* AsH3 on clean TiN(100), intact molecule, surface coverage 0.86 nm^-2: rev-vdW-DF2 (remark: the program warned about an electronic state) d_min(As_ads-Ti_surf) 2.77 Å
* hydroxylated α-quartz SiO2(0001) (9.7 geminal silanols/nm²), etch step (*O)2SiF2 + PF3(g) → (*O)SiF3 + *OPF2 (PF3 breaking the Si-O back bond), 1.44 nm² surface cell: transition-state theory on RPBE//r2SCAN+rVV10 (remark: r2SCAN+rVV10 missed its lab check on barriers) log10 of the rate of passage through the TS in s⁻¹ per free site from the gas-phase reactant at 1 Torr and 25 °C -66.6, log10 of the rate of passage through the TS in s⁻¹ per free site from the gas-phase reactant at 1 Torr and 250 °C -37.8, log10 of the rate of passage through the TS in s⁻¹ per free site from the gas-phase reactant at 1 Torr and 600 °C -22.3